* SbScTe(001) surface [Pnma, No. 62], 14.5 Å film: r2SCAN VBM depth below vacuum 4.72 eV
* CuGa2Hf2(100) surface [P4/mbm, No. 127], 12.7 Å film: PBEsol electronic density of states near the Fermi level (within about 0.2 eV) 0.496 states/eV per atom
* BaLi3Nb4O12 [Im-3, No. 204], O_i^{0} center, 40-atom cell: r2SCAN electronic density of states near the Fermi level (within about 0.4 eV) 0.000 states/eV per atom
* Ru [R-3m], (11-20) surface, 6.7 Å film: EAM (force field) E_surf 3.03 J m-2
* GaAl6P4As3 [Imm2], Si substituting for P (site 2 of 2), 1 in 8: r2SCAN (remark: doubtful) net spin magnetisation per cell 0.238 μB, max. atomic spin moment ms 0.050 μB
* SnO [Pca21], sheet, 1 layer: rVV10 calculated Eg (direct) 2.890 eV; vs lab value: bulk SnO (P4/nmm): smallest direct gap 2.27 eV
* scheelite-type MoO4Sr, In_Sr center, 1 in 4: r2SCAN net spin magnetisation per cell 1 μB, max. atomic spin moment ms 0.412 μB
* N2TiZr2(001) surface [C2/m, No. 12], 11.3 Å film: HSE06 E_vac − EF 2.96 eV
* Ag5Ca2Zn5 [Pmmm, No. 47]: vdW-DF2 electronic density of states near the Fermi level (within about 0.4 eV) 0.436 states/eV per atom
* MoN2Zr [P-6m2, No. 187], P_N center (next to 3 Mo and 2 Zr), 1 in 16: r2SCAN+SOC substitutional energy 1.32 eV
* InMg2Y3(11-20) surface [P-3m1, No. 164], 10.6 Å film: optB86b-vdW electronic density of states near the Fermi level (within about 0.2 eV) 1.182 states/eV per atom
* YInZnS3 [Cmcm], neutral Zn-on-In antisite, 36-atom cell, from the pure elements: PBEsol (remark: doubtful: the cell's symmetry or starting geometry may have kept it from a lower structure) energy of formation 1.57 eV
* Ba4CuAgAu8Sb6 [I-42m]: r2SCAN cell volume per atom 25.6 A^3/atom
* 15R-CSi [R3m, No. 160], Pb_Si center (site 5 of 5), 1 in 35: r2SCAN+rVV10 calculated largest gap near EF 2.380 eV, calculated energy separation between the highest filled and lowest empty states 2.380 eV; vs lab value: undoped CSi (15R, R3m): band gap 2.9 eV (300 K)
* Zr2RuPd [P4/mmm]: PET-OMat-S (machine-learned potential) bulk modulus B0 150 GPa
* B19 PtTi [Pmma, No. 51], Zr_Ti center, 6.25% Zr: TM electronic density of states near the Fermi level (within about 0.4 eV) 0.963 states/eV per atom
* BaTa2Se3S3 [Cm]: HSE06 mass density 5.422 g/cm³, average nearest-neighbor distance ⟨dNN⟩ 2.460 Å, a 11.91 Å, b 4.724 Å, unit cell dimension c 9.578 Å, angle β between the conventional lattice vectors a and c 108.8 degrees
* antifluorite CoLi6O4, Zn_Li center (site 2 of 2), 1 in 24: r2SCAN net spin magnetisation per cell 11 μB, max. atomic spin moment ms 2.469 μB
* Co2Ge2Pd(100) surface [P4/mbm, No. 127], 13.6 Å film: PBEsol E_surf 2.03 J m-2
* GaIn3La4O12 [P-1, No. 2]: HSE06 ΔE_mix vs. Pnma LaInO3 and Pnma LaGaO3 16.09 meV/atom
* TiNb3B4 [Pmm2], C substituting for B (site 4 of 4), 1 in 16: r2SCAN+SOC (remark: doubtful: it includes the strain energy of another functional's geometry) substitutional energy 0.87 eV
* Al2In3Ti3(10-10) surface [P-62m, No. 189], 19.2 Å film: HSE06 calculated band gap Eg 0.00 eV
* Cd2Hg(001) surface [I4/mmm, No. 139], 17.3 Å film: PBEsol (remark: doubtful) electronic density of states near the Fermi level (within about 0.2 eV) 0.423 states/eV per atom
* NiTa5 [Cmmm, No. 65]: PET-OMat-S (machine-learned potential) formation enthalpy -0.01 eV atom⁻¹
* ScCoTiSi2 [C2/m]: MACE-MPA-0 (machine-learned potential) cell volume per atom 14.8 A^3/atom
* Ge3Hf3Ta2 [P63/mcm, No. 193], v_Ta^{0} center, 32-atom cell: r2SCAN electronic density of states near the Fermi level (within about 0.4 eV) 0.474 states/eV per atom
* Co2NiRh(100) surface [I4/mmm, No. 139], 3.6 Å film: PBEsol+DMFT calculated band gap Eg 0.00 eV
* AgZnAsO4 [I-4], (100) surface, 5.0 Å film: TASK conduction band minimum below the vacuum level 2.72 eV
* AsCaCu(10-10) surface [P-62m, No. 189], 11.7 Å film: r2SCAN+D4 (remark: doubtful: it includes the strain energy of another functional's geometry) E_surf 1.11 J m-2
* NiPd(11-20) surface [P3m1, No. 156], 6.6 Å film: SevenNet-l3i5 (machine-learned potential) E_surf 1.60 J m-2
* monoclinic C5V6(110) surface [C2/m, No. 12], 12.5 Å film: vdW-DF2 (remark: doubtful: it includes the strain energy of another functional's geometry) E_surf 2.43 J m-2
* DyO4Ta(010) surface [P2/c, No. 13], 10.9 Å film: PBEsol (remark: not the ground state) average nearest-neighbor distance ⟨dNN⟩ 1.956 Å, slab thickness d between the centres of the outermost atoms 9.978 Å, minimum nearest-neighbour distance 1.838 Å